Relaxed structures from a DFT study of In on Si's site at the Frank partial of vacancy type in Si (Fd-3m)

They can include metastable forms and reference structures, such as a clean host or a free molecule. Learned potentials proposed many of the starting structures, and made any amorphous part.

The defect in the dipole's cell (InSi615), relaxed in r2SCAN:
616
Lattice="21.269 -20.057 -2.2998 19.0102 20.057 1.6686 0 0 15.3992" pbc="T T T"
Si 31.864 -7.056 -0.556
Si 34.044 -6.059 -0.583
Si 34.058 -3.67 -0.607
Si 29.574 -3.167 -0.6
Si 36.287 -2.79 -0.622
Si 23.002 -13.383 -0.361
Si 23.031 -11.032 -0.366
Si 29.717 -10.595 -0.447
Si 25.258 -10.16 -0.395
Si 25.289 -7.802 -0.394
Si 20.738 -7.298 -0.358
Si 27.476 -6.801 -0.435
Si 20.73 -4.992 -0.352
Si 27.502 -4.429 -0.417
Si 22.93 -4.214 -0.361
Si 18.594 -1.137 -0.365
Si 18.469 -17.276 -0.328
Si 20.733 -16.523 -0.34
Si 20.748 -14.173 -0.341
Si 16.187 -13.325 -0.306
Si 16.2 -10.963 -0.296
Si 18.483 -10.343 -0.33
Si 18.498 -8.024 -0.337
Si 14.019 -6.883 -0.294
Si 14.034 -4.549 -0.33
Si 16.341 -4.172 -0.344
Si 22.758 -1.934 -0.291
Si 11.76 -9.718 -0.198
Si 11.729 -7.329 -0.165
Si 24.866 -1.108 -0.218
Si 7.358 -6.05 -0.085
Si 24.848 1.158 -0.122
Si 7.391 -3.633 -0.044
Si 9.661 -2.887 -0.049
Si 2.822 -0.379 0.041
Si 27.127 1.401 0.041
Si 7.314 0.442 0.128
Si 9.55 -0.348 0.24
Si 30.729 0.366 1.062
Si 32.967 -0.425 1.187
Si 30.736 -3.899 1.321
Si 32.913 -2.866 1.303
Si 13.177 -1.368 1.276
Si 39.706 -0.379 1.303
Si 37.459 0.396 1.278
Si 30.726 -6.325 1.373
Si 15.455 -1.14 1.434
Si 30.6 2.932 1.392
Si 32.885 3.652 1.352
Si 32.921 6.072 1.402
Si 26.374 -13.253 1.537
Si 26.401 -10.877 1.525
Si 28.58 -9.877 1.484
Si 28.617 -7.489 1.479
Si 24.124 -7.136 1.538
Si 26.31 -3.858 1.531
Si 15.433 1.126 1.53
Si 28.546 7.384 1.502
Si 28.513 9.761 1.529
Si 21.877 -17.285 1.58
Si 24.131 -16.486 1.571
Si 17.321 -14.126 1.612
Si 24.147 -14.124 1.561
Si 19.598 -13.424 1.588
Si 19.625 -11.085 1.59
Si 21.879 -10.316 1.564
Si 15.109 -10.1 1.637
Si 21.898 -7.984 1.563
Si 15.106 -7.755 1.625
Si 17.396 -7.245 1.591
Si 17.417 -4.947 1.581
Si 24.122 -4.809 1.555
Si 19.636 -4.229 1.576
Si 12.965 -3.657 1.593
Si 19.607 -1.922 1.568
Si 21.75 -1.149 1.63
Si 17.541 1.949 1.605
Si 26.258 6.913 1.625
Si 24.08 10.983 1.618
Si 24.093 13.344 1.625
Si 12.834 -10.651 1.71
Si 26.072 -1.568 1.712
Si 21.702 1.152 1.681
Si 17.356 4.228 1.68
Si 23.916 4.196 1.682
Si 12.774 4.42 1.738
Si 26.209 4.58 1.681
Si 19.555 5.008 1.672
Si 19.546 7.314 1.678
Si 14.993 7.807 1.714
Si 21.785 8.042 1.659
Si 15.025 10.166 1.715
Si 21.799 10.361 1.651
Si 17.252 11.044 1.686
Si 17.282 13.396 1.682
Si 19.536 14.189 1.662
Si 19.565 16.539 1.668
Si 21.838 17.294 1.66
Si 8.41 -6.988 1.827
Si 10.658 -6.37 1.785
Si 10.661 -3.951 1.834
Si 23.844 1.922 1.783
Si 12.804 6.798 1.754
Si 10.568 10.597 1.767
Si 3.977 -3.549 1.91
Si 6.247 -2.798 1.897
Si 4 2.803 1.943
Si 10.694 3.147 1.931
Si 6.234 3.663 1.934
Si 6.244 6.057 1.909
Si 8.421 7.057 1.877
Si 6.198 -0.386 2.027
Si 27.685 0.14 2.022
Si 3.96 0.41 1.978
Si 10.567 0.682 2.221
Si 29.723 -0.669 2.939
Si 12.606 -0.118 3.144
Si 34.081 0.405 3.139
Si 34.048 -3.651 3.233
Si 29.592 -3.137 3.235
Si 36.283 -2.787 3.226
Si 36.319 -0.393 3.191
Si 31.866 -7.056 3.295
Si 34.041 -6.047 3.261
Si 34.029 2.822 3.264
Si 36.304 3.566 3.258
Si 31.867 7.016 3.346
Si 29.718 -10.594 3.403
Si 27.481 -6.791 3.415
Si 27.511 -4.412 3.43
Si 16.451 -1.903 3.38
Si 14.224 1.583 3.45
Si 29.624 3.972 3.354
Si 29.62 6.397 3.388
Si 18.441 -17.276 3.51
Si 20.717 -16.523 3.502
Si 20.745 -14.173 3.508
Si 23.001 -13.382 3.488
Si 16.186 -13.327 3.546
Si 23.031 -11.03 3.484
Si 18.481 -10.344 3.52
Si 25.259 -10.157 3.455
Si 18.497 -8.025 3.513
Si 25.291 -7.797 3.455
Si 20.736 -7.3 3.492
Si 20.727 -4.993 3.498
Si 14.034 -4.551 3.519
Si 16.339 -4.173 3.505
Si 22.927 -4.215 3.489
Si 18.593 -1.138 3.484
Si 18.545 1.162 3.534
Si 25.168 10.123 3.538
Si 27.44 10.685 3.467
Si 16.198 -10.964 3.554
Si 14.018 -6.885 3.555
Si 22.754 -1.935 3.559
Si 24.862 -1.112 3.632
Si 20.688 1.937 3.597
Si 27.315 3.681 3.588
Si 13.973 3.868 3.638
Si 20.636 4.244 3.6
Si 16.159 4.82 3.613
Si 22.848 4.967 3.602
Si 16.159 7.148 3.632
Si 22.883 7.265 3.583
Si 25.172 7.779 3.552
Si 18.384 7.998 3.607
Si 18.403 10.33 3.606
Si 13.886 10.882 3.648
Si 20.655 11.103 3.58
Si 13.914 13.257 3.638
Si 20.682 13.441 3.582
Si 16.138 14.137 3.611
Si 22.959 14.145 3.558
Si 16.16 16.5 3.603
Si 18.417 17.301 3.596
Si 11.759 -9.719 3.653
Si 11.727 -7.33 3.685
Si 24.836 1.155 3.73
Si 11.669 7.492 3.691
Si 11.706 9.882 3.687
Si 7.355 -6.042 3.764
Si 7.39 -3.628 3.806
Si 9.662 -2.886 3.801
Si 9.551 3.894 3.849
Si 9.562 6.325 3.8
Si 2.823 -0.379 3.892
Si 0.575 0.395 3.868
Si 27.114 1.388 3.895
Si 7.371 2.877 3.861
Si 7.315 0.442 3.978
Si 9.55 -0.348 4.09
Si 30.732 0.364 4.925
Si 32.97 -0.426 5.042
Si 13.177 -1.369 5.126
Si 37.456 0.396 5.129
Si 30.724 -6.319 5.218
Si 30.735 -3.885 5.167
Si 32.916 -2.864 5.157
Si 39.705 -0.377 5.153
Si 30.616 2.907 5.221
Si 32.889 3.651 5.214
Si 28.58 -9.876 5.333
Si 28.617 -7.486 5.327
Si 15.455 -1.14 5.284
Si 32.92 6.071 5.256
Si 28.553 7.355 5.337
Si 21.876 -17.285 5.419
Si 24.131 -16.486 5.414
Si 24.147 -14.123 5.409
Si 19.598 -13.424 5.438
Si 26.374 -13.252 5.385
Si 19.625 -11.085 5.439
Si 26.401 -10.876 5.374
Si 21.879 -10.316 5.413
Si 21.898 -7.984 5.412
Si 17.395 -7.246 5.441
Si 24.125 -7.136 5.387
Si 17.416 -4.947 5.431
Si 24.123 -4.809 5.404
Si 19.634 -4.229 5.426
Si 26.312 -3.857 5.38
Si 12.965 -3.657 5.442
Si 19.605 -1.922 5.418
Si 15.432 1.126 5.38
Si 28.518 9.744 5.367
Si 17.32 -14.126 5.463
Si 15.108 -10.1 5.488
Si 15.105 -7.755 5.474
Si 21.747 -1.149 5.479
Si 21.699 1.152 5.532
Si 17.54 1.949 5.455
Si 17.348 4.227 5.53
Si 23.94 4.19 5.518
Si 26.248 4.568 5.512
Si 19.542 5.008 5.523
Si 26.263 6.904 5.469
Si 19.544 7.315 5.528
Si 21.781 8.046 5.508
Si 21.796 10.364 5.501
Si 17.252 11.044 5.537
Si 24.077 10.986 5.467
Si 24.093 13.347 5.475
Si 17.282 13.396 5.532
Si 19.537 14.189 5.512
Si 19.566 16.539 5.518
Si 21.839 17.294 5.51
Si 12.833 -10.651 5.561
Si 10.657 -6.37 5.635
Si 26.067 -1.57 5.564
Si 23.842 1.919 5.636
Si 12.775 4.419 5.588
Si 12.805 6.797 5.603
Si 14.993 7.805 5.565
Si 15.026 10.164 5.566
Si 10.57 10.597 5.618
Si 8.409 -6.987 5.669
Si 10.661 -3.951 5.684
Si 6.248 -2.798 5.749
Si 8.422 7.058 5.726
Si 3.978 -3.549 5.76
Si 3.962 0.41 5.828
Si 4.007 2.803 5.793
Si 10.694 3.146 5.781
Si 6.239 3.663 5.784
Si 6.245 6.058 5.758
Si 6.199 -0.386 5.878
Si 27.683 0.133 5.877
Si 10.568 0.681 6.072
Si 29.721 -0.671 6.798
Si 36.318 -0.393 7.044
Si 12.606 -0.119 6.994
Si 34.078 0.404 6.997
Si 31.868 -7.061 7.136
Si 34.041 -6.048 7.11
Si 34.049 -3.651 7.086
Si 29.593 -3.141 7.087
Si 36.284 -2.788 7.077
Si 34.029 2.821 7.128
Si 36.304 3.566 7.111
Si 16.451 -1.902 7.23
Si 29.623 3.97 7.17
Si 29.619 6.396 7.236
Si 31.867 7.015 7.199
Si 18.467 -17.275 7.349
Si 20.732 -16.522 7.344
Si 23.003 -13.381 7.337
Si 23.032 -11.03 7.333
Si 29.718 -10.595 7.251
Si 25.26 -10.156 7.304
Si 25.292 -7.797 7.304
Si 20.737 -7.299 7.342
Si 27.482 -6.791 7.265
Si 20.728 -4.993 7.347
Si 27.51 -4.413 7.28
Si 22.928 -4.215 7.338
Si 18.593 -1.138 7.334
Si 14.224 1.582 7.301
Si 27.44 10.686 7.303
Si 20.748 -14.172 7.357
Si 16.186 -13.326 7.397
Si 16.199 -10.963 7.405
Si 18.482 -10.344 7.37
Si 18.497 -8.025 7.362
Si 14.018 -6.883 7.404
Si 14.034 -4.549 7.369
Si 16.34 -4.172 7.355
Si 22.75 -1.936 7.408
Si 18.544 1.163 7.385
Si 20.686 1.938 7.448
Si 27.317 3.677 7.44
Si 20.637 4.244 7.439
Si 22.85 4.967 7.432
Si 22.883 7.265 7.428
Si 25.173 7.777 7.396
Si 25.169 10.122 7.382
Si 20.655 11.102 7.432
Si 20.683 13.441 7.433
Si 22.959 14.145 7.408
Si 18.415 17.302 7.445
Si 11.759 -9.718 7.504
Si 11.728 -7.329 7.535
Si 24.858 -1.112 7.484
Si 13.973 3.867 7.49
Si 16.159 4.819 7.467
Si 16.16 7.146 7.482
Si 11.67 7.489 7.54
Si 18.384 7.997 7.458
Si 11.708 9.878 7.534
Si 18.403 10.33 7.457
Si 13.885 10.886 7.495
Si 13.912 13.264 7.483
Si 16.138 14.138 7.46
Si 16.157 16.502 7.451
Si 7.358 -6.05 7.614
Si 24.838 1.155 7.582
Si 9.563 6.324 7.65
Si 7.391 -3.633 7.656
Si 9.662 -2.887 7.651
Si 2.823 -0.379 7.741
Si 0.576 0.395 7.716
Si 7.371 2.877 7.712
Si 9.551 3.894 7.7
Si 7.315 0.442 7.828
Si 27.118 1.382 7.751
Si 9.55 -0.348 7.94
Si 30.72 0.359 8.786
Si 32.964 -0.427 8.899
Si 30.742 -3.911 9.009
Si 32.915 -2.869 9.01
Si 13.177 -1.369 8.976
Si 39.707 -0.379 9.002
Si 37.461 0.396 8.979
Si 30.73 -6.334 9.061
Si 15.455 -1.14 9.134
Si 30.602 2.926 9.05
Si 32.886 3.648 9.076
Si 32.92 6.069 9.109
Si 26.373 -13.254 9.235
Si 26.4 -10.878 9.223
Si 28.58 -9.879 9.181
Si 28.617 -7.491 9.176
Si 24.125 -7.136 9.237
Si 26.309 -3.859 9.23
Si 15.432 1.126 9.231
Si 28.546 7.385 9.173
Si 28.511 9.762 9.205
Si 21.87 -17.286 9.273
Si 24.126 -16.487 9.267
Si 17.326 -14.125 9.313
Si 24.146 -14.124 9.259
Si 19.601 -13.422 9.286
Si 19.628 -11.083 9.288
Si 21.881 -10.315 9.262
Si 15.111 -10.097 9.337
Si 21.899 -7.982 9.262
Si 15.106 -7.752 9.324
Si 17.397 -7.244 9.291
Si 17.417 -4.946 9.28
Si 24.122 -4.809 9.253
Si 19.636 -4.228 9.276
Si 12.965 -3.658 9.292
Si 19.606 -1.922 9.268
Si 21.749 -1.148 9.331
Si 17.54 1.949 9.307
Si 26.217 4.574 9.347
Si 26.26 6.909 9.314
Si 24.08 10.983 9.316
Si 24.094 13.344 9.324
Si 12.836 -10.654 9.411
Si 26.061 -1.572 9.414
Si 21.702 1.153 9.381
Si 17.356 4.227 9.381
Si 23.919 4.197 9.354
Si 12.774 4.419 9.44
Si 19.555 5.007 9.373
Si 19.547 7.314 9.378
Si 14.993 7.806 9.414
Si 21.785 8.042 9.358
Si 15.026 10.164 9.413
Si 21.799 10.361 9.35
Si 17.252 11.044 9.386
Si 17.282 13.396 9.381
Si 19.537 14.189 9.362
Si 19.566 16.539 9.367
Si 21.839 17.294 9.36
Si 8.411 -6.994 9.523
Si 10.658 -6.372 9.485
Si 10.661 -3.952 9.534
Si 23.843 1.924 9.486
Si 12.804 6.797 9.454
Si 10.57 10.594 9.463
Si 3.978 -3.55 9.609
Si 6.248 -2.8 9.598
Si 4 2.803 9.642
Si 10.694 3.146 9.632
Si 6.235 3.663 9.633
Si 6.244 6.057 9.608
Si 8.421 7.057 9.575
Si 6.198 -0.387 9.727
Si 27.684 0.123 9.733
Si 3.961 0.41 9.678
Si 10.567 0.681 9.922
Si 29.707 -0.752 10.627
Si 12.606 -0.119 10.844
Si 34.083 0.402 10.85
Si 34.058 -3.671 10.929
Si 29.585 -3.186 10.919
Si 36.286 -2.791 10.925
Si 36.32 -0.396 10.89
Si 36.333 3.565 10.941
Si 29.564 4.049 10.932
Si 31.864 -7.057 10.992
Si 34.044 -6.06 10.955
Si 34.076 2.825 10.97
Si 29.717 -10.595 11.101
Si 27.477 -6.803 11.114
Si 27.503 -4.431 11.129
Si 16.451 -1.902 11.08
Si 29.607 6.426 11.056
Si 31.868 7.012 11.052
Si 18.449 -17.277 11.209
Si 20.72 -16.525 11.201
Si 20.745 -14.174 11.207
Si 23 -13.384 11.187
Si 16.199 -13.302 11.246
Si 23.03 -11.033 11.183
Si 18.493 -10.332 11.219
Si 25.258 -10.161 11.154
Si 18.504 -8.016 11.212
Si 25.289 -7.803 11.154
Si 20.742 -7.293 11.192
Si 20.732 -4.988 11.197
Si 14.034 -4.55 11.219
Si 16.34 -4.173 11.205
Si 22.932 -4.211 11.189
Si 18.594 -1.138 11.185
Si 18.546 1.163 11.235
Si 14.224 1.582 11.151
Si 25.176 7.776 11.247
Si 25.17 10.12 11.233
Si 27.444 10.676 11.159
Si 16.214 -10.947 11.254
Si 14.019 -6.885 11.255
Si 22.756 -1.932 11.26
Si 24.863 -1.105 11.338
Si 20.689 1.938 11.298
Si 27.298 3.698 11.258
Si 13.975 3.868 11.339
Si 20.648 4.244 11.295
Si 16.162 4.82 11.315
Si 22.864 4.966 11.291
Si 16.16 7.147 11.331
Si 22.886 7.264 11.28
Si 18.386 7.997 11.307
Si 18.404 10.33 11.306
Si 13.886 10.881 11.342
Si 20.657 11.101 11.28
Si 13.914 13.256 11.329
Si 20.683 13.44 11.282
Si 16.138 14.136 11.309
Si 22.96 14.144 11.257
Si 16.16 16.5 11.301
Si 18.417 17.301 11.294
Si 11.76 -9.72 11.353
Si 11.727 -7.331 11.385
Si 24.854 1.162 11.426
Si 11.668 7.492 11.39
Si 11.706 9.881 11.385
Si 7.358 -6.05 11.464
Si 7.391 -3.634 11.506
Si 9.661 -2.887 11.501
Si 9.549 3.894 11.55
Si 9.562 6.325 11.499
Si 2.823 -0.38 11.591
Si 0.575 0.394 11.567
Si 27.136 1.401 11.593
Si 7.369 2.877 11.562
Si 7.314 0.442 11.678
Si 9.549 -0.348 11.79
Si 30.735 0.182 12.601
Si 32.987 -0.491 12.737
Si 13.177 -1.369 12.826
Si 37.457 0.394 12.829
Si 30.724 -6.321 12.919
Si 30.734 -3.893 12.871
Si 32.939 -2.905 12.858
Si 39.705 -0.379 12.852
In 30.583 2.819 12.941
Si 33.014 3.68 12.913
Si 28.58 -9.879 13.033
Si 28.617 -7.49 13.028
Si 15.455 -1.14 12.984
Si 32.95 6.078 12.955
Si 28.554 7.355 13.037
Si 21.87 -17.286 13.125
Si 24.126 -16.487 13.117
Si 24.146 -14.124 13.109
Si 19.601 -13.423 13.138
Si 26.373 -13.254 13.085
Si 19.628 -11.083 13.139
Si 26.4 -10.878 13.074
Si 21.881 -10.315 13.113
Si 21.9 -7.982 13.112
Si 17.398 -7.243 13.14
Si 24.126 -7.136 13.087
Si 17.418 -4.945 13.131
Si 24.126 -4.808 13.103
Si 19.637 -4.227 13.126
Si 26.314 -3.854 13.08
Si 12.965 -3.658 13.142
Si 19.608 -1.921 13.119
Si 15.432 1.126 13.08
Si 28.518 9.742 13.066
Si 17.325 -14.126 13.162
Si 15.112 -10.096 13.186
Si 15.107 -7.752 13.175
Si 21.751 -1.147 13.181
Si 21.707 1.155 13.23
Si 17.54 1.949 13.156
Si 17.356 4.228 13.23
Si 23.948 4.195 13.216
Si 26.253 4.575 13.208
Si 19.555 5.007 13.222
Si 26.263 6.909 13.168
Si 19.547 7.314 13.228
Si 21.785 8.042 13.208
Si 21.799 10.361 13.201
Si 17.252 11.043 13.236
Si 24.081 10.982 13.166
Si 24.094 13.344 13.174
Si 17.282 13.396 13.231
Si 19.537 14.188 13.211
Si 19.566 16.538 13.217
Si 21.838 17.294 13.209
Si 12.837 -10.653 13.258
Si 10.658 -6.372 13.335
Si 26.08 -1.563 13.263
Si 23.852 1.923 13.332
Si 12.774 4.42 13.288
Si 12.804 6.798 13.303
Si 14.993 7.806 13.264
Si 15.025 10.166 13.264
Si 10.568 10.596 13.316
Si 8.411 -6.995 13.373
Si 10.661 -3.952 13.384
Si 6.248 -2.8 13.447
Si 8.421 7.057 13.425
Si 3.978 -3.55 13.459
Si 3.961 0.41 13.527
Si 4 2.803 13.492
Si 10.693 3.147 13.481
Si 6.234 3.663 13.483
Si 6.243 6.057 13.458
Si 6.198 -0.387 13.577
Si 27.703 0.141 13.572
Si 10.567 0.682 13.771
Si 29.716 -0.728 14.497
Si 36.317 -0.395 14.742
Si 12.605 -0.119 14.694
Si 34.079 0.402 14.682
Si 34.077 2.824 14.824
Si 36.335 3.563 14.829
Si 16.451 -1.902 14.93
Si 31.868 7.014 14.892
Si 14.224 1.583 15
Si 29.549 4.052 14.992
Si 29.606 6.43 14.968
Si 27.445 10.675 15.01
Si 18.548 1.164 15.084
Si 20.691 1.938 15.146
Si 20.649 4.244 15.143
Si 22.865 4.966 15.14
Si 22.886 7.264 15.13
Si 25.175 7.776 15.098
Si 25.171 10.121 15.084
Si 20.656 11.101 15.13
Si 20.683 13.44 15.132
Si 22.959 14.144 15.107
Si 18.416 17.301 15.145
Si 27.278 3.707 15.176
Si 13.974 3.868 15.188
Si 16.162 4.82 15.164
Si 16.16 7.147 15.181
Si 11.668 7.492 15.24
Si 18.385 7.997 15.157
Si 11.706 9.882 15.236
Si 18.403 10.33 15.156
Si 13.885 10.884 15.195
Si 13.912 13.26 15.183
Si 16.137 14.136 15.159
Si 16.159 16.5 15.151
Si 9.562 6.325 15.349
Si 0.575 0.394 15.417
Si 7.369 2.878 15.411
Si 9.549 3.894 15.399
